compound & space group & method & atomic volume [Å3/atom] \\
\hline
ordered In1.75Ga0.25Sn & C2/m & DFT-r2SCAN & 28 \\
BiInSn2 & Pmmn & r²SCAN+rVV10 & 28 \\
C2CuSnTi4 & P-6m2 & DFT-r2SCAN & 14 \\
Cl6Na4Sr & Cmcm & DFT-r2SCAN & 24 \\
Pd2Pt3W & P2/m & DFT-r2SCAN & 15 \\
Hf9InSn2 & P4/mmm & DFT-r2SCAN & 22 \\
KSrMoCl6 & P-31c & r²SCAN+U+rVV10 & 30 \\
Nb13Pd3 & Amm2 & DFT-r2SCAN & 17 \\
MnPt6Ta & P4/mmm & DFT-r2SCAN & 15 \\
CuEr3GeS7 & P63 & DFT-r2SCAN & 20 \\
Au5Ba12Ir2 & C2/m & DFT-r2SCAN & 42 \\
GeLa2Te & R-3m & r²SCAN+rVV10 & 33 \\